Computed values

Compound; Case; Functional; On-site force constant (stiffest axis, with all other atoms held) [eV/Å²]; On-site force constant (middle axis, with all other atoms held) [eV/Å²]; On-site force constant (softest axis, with all other atoms held) [eV/Å²]
corundum (Al2O3); Na substituting for Al, charge -2, C3 symmetry, atom: the defect's Na, with 6 O as neighbours; r2SCAN meta-GGA; 15.4; 15.3; 10.0